DFT results

r2SCAN ΔSCF on r2SCAN+rVV10 geometries gives a surface Zr atom (bonded to 6 O, and to C of the adsorbate; 1.6 Å below the adsorbate-free surface's top heavy atom) beside intact adsorbed Pt(MeCp)Me3 on hydroxylated (-111) surface of monoclinic ZrO2 with 4.5 bridging OH groups per nm² (θ = 0.75 nm⁻²) (remark: its lab check passed, but had no case like this; less sure for a transition metal in a compound) a core-level Zr 3d5/2 binding-energy shift (relative to the substrate's own line) of -0.30 eV, an initial-state part of the Zr 3d5/2 shift (relative to the substrate's own line) of -0.29 eV and a final-state (screening) part of the Zr 3d5/2 shift (relative to the substrate's own line) of -0.01 eV.